Computed values

Within r²SCAN, a neutral vacant Cs site in CsRh5S8 (space group C2/m, monoclinic) (Cs-rich regime) is found to have a formation energy without structural relaxation of 2.73 eV.
Within r²SCAN, the (100) surface of Mo2FeB2 (space group P4/mbm) (ending in half a plane of Fe over B) is found to have an isotropic surface stress f (tensile positive) of 2.7 N/m.
CoF6MgSr (10-10) (space group P-31c, trigonal) (outermost layer a half-occupied layer of Sr2F4, subsurface MgCo, from the bulk band edges) was studied in r2SCAN+U, where its ionization energy equals 6.23 eV.
Cd2O4Si (010) (space group Fddd, orthorhombic) (outermost layer 2 O, subsurface Cd) was studied in r²SCAN, where its outward displacement of the outermost O atoms relative to the slab centre equals -0.03 angstrom.
Within r2SCAN+rVV10, CaRhSr3 (space group C2221, orthorhombic) is found to have a bulk layer spacing d of 7.29 angstrom and a minimum interlayer atom–atom distance of 4.25 angstrom.
LaMoO4 (110) (space group C2/c, monoclinic) (outermost layer La, subsurface O) was studied in r2SCAN+U, where its outward displacement of the outermost La atoms relative to the slab centre equals -0.32 angstrom.
Y-site Nd in CuOSeY (space group P4/nmm, tetragonal) (at the allowed chemical potentials that minimize its formation energy) was studied in r2SCAN with HSE06 band edges, where its defect formation energy at mid-gap equals -0.01 eV.
Within r²SCAN, a random substitutional alloy of Co2MnGa0.25Sb0.75 (space group Fm-3m, cubic) is found to have an average magnitude of the local Co spin moment (atomic spheres) of 1.16 μ_B, an average magnitude of the local Mn spin moment (atomic spheres) of 3.42 μ_B and an average magnitude of the local Ga spin moment (atomic spheres) of 0.07 μ_B.
Within r²SCAN, the (001) surface of LaPd2Al2 (space group P4/nmm) (ending in Pd over 2 Al) is found to have a WF of 4.10 eV.
Within HSE06, the (110) surface of MgCdZn2Se4 (space group I-42m) (ending in Zn2Se2 over MgCdSe2, from the bulk band edges) is found to have an EA of 4.16 eV.
Dy-site Mg in DyKS2 (space group R-3m, rhombohedral) was studied in r2SCAN+rVV10 with HSE06 band edges (remark: 4f levels left out), where its acceptor level (−/0) above E_v equals 0.59 eV and its acceptor level (−/0) below E_c equals 2.62 eV.
Within HSE06, monoclinic LaO4Ta (001) (outermost layer O, subsurface La, from the bulk band edges) is found to have an EA of 1.44 eV.